Computed values

According to DFT-LDA, the tantalum niobium carbide Ta2Nb4C3 [#12] (ordered, space group C2/m, 50% unlike pairs) (remark: doubtful: it includes the strain energy of another functional's geometry) has a formation energy of -0.56 eV per atom.

At the PBE+U level, Cs4CuVF8 [I4/mcm] shows a formation energy of -2.77 eV per atom.

At the r2SCAN meta-GGA level, InGa2Al2Sb5 [R3m] shows a formation energy of -0.23 eV per atom.

According to r2SCAN meta-GGA, CSn2SiO8 [#156] (remark: doubtful: it includes the strain energy of another functional's geometry) has a formation energy of -1.52 eV per atom.

According to PET-OMat-S (machine-learned potential), WCo2 intermetallic [#164] has a formation energy of 0.28 eV per atom.

According to LAK, WGeSi [#107] has a formation energy of 0.03 eV per atom.

At the DFT-LDA level, WPt2Te6 [C2/m] (remark: doubtful: it includes the strain energy of another functional's geometry) shows a formation energy of -0.15 eV per atom.

At the DFT-LDA level, the sodium lanthanum zirconium oxide NaLaZr2O6 [#225] shows a formation energy of -3.41 eV per atom.

At the PET-OMat-S (machine-learned potential) level, GaTlSeTe [#69] shows a formation energy of -0.47 eV per atom.

As measured, SiC (F-43m) has a formation enthalpy of -65.3 kJ/mol (cubic, beta, 298.15 K). According to r2SCAN meta-GGA, 3C-SiC [F-43m] (remark: doubtful: it includes the strain energy of another functional's geometry) has a formation energy of -0.36 eV per atom.

At the GGA-PBEsol level, Ga2PAs [#156] (ordered, space group P3m1, 17% unlike pairs) shows a formation energy of -0.35 eV per atom.

At the GGA-PBE level, the scandium nickel phosphide Sc2Ni12P7 [#174] shows a formation energy of -0.76 eV per atom.